First-principles data

W3Rh5 [Amm2, No. 38], neutral V_{Rh} center (site 3 of 3), 32-atom cell, W-rich by r2SCAN → formation energy E_f 2.92 eV
HfTi3N [Pmn2_1, No. 31], neutral V_{N} center, 30-atom cell, from the pure elements by PET-OMAD-S (machine-learned potential) → formation energy E_f 4.50 eV
CsH2N [P1, No. 1], neutral H_{i} center, 52-atom cell, from the pure elements by SCAN+rVV10 (remark: doubtful: it includes the strain energy of another functional's geometry) → formation energy E_f 0.52 eV
InGa3Al4As8 [Pm, No. 6], neutral V_{In} center, 64-atom cell, from the pure elements by PBEsol (remark: doubtful) → formation energy E_f 2.78 eV
Ti2Nb3Ta2C7 [Cm, No. 8], neutral V_{C} center (site 3 of 7), 42-atom cell, from the pure elements by LDA (remark: doubtful: it includes the strain energy of another functional's geometry) → formation energy E_f 0.52 eV
GaBAs2 [Fmm2], neutral Ga-on-B antisite (site 1 of 2), 32-atom cell, from the pure elements by PET-OMAD-S (machine-learned potential) → formation energy E_f -0.44 eV
AgCu4F8 [C2/m, No. 12], neutral Ag_{Cu} center (site 1 of 2), 26-atom cell, from the pure elements by SevenNet-0 (machine-learned potential) → formation energy E_f 0.59 eV
Ag15In4Bi [P4/mmm, No. 123], neutral V_{In} center (site 2 of 2), 40-atom cell, from the pure elements by mBEEF (remark: doubtful: it includes the strain energy of another functional's geometry) → formation energy E_f 0.71 eV